First-principles data

Q: What does PBE+D3(BJ) give for carborundum (P6<sub>3</sub>/mmc) (remark: doubtful: it includes the strain energy of another functional's geometry)?
A: The energy relative to the P63mc phase is 745.3 meV/atom.